With r2SCAN, we obtain for TaNbC₂ [P6₃/mmc] an enthalpy of formation of -0.69 eV atom⁻¹.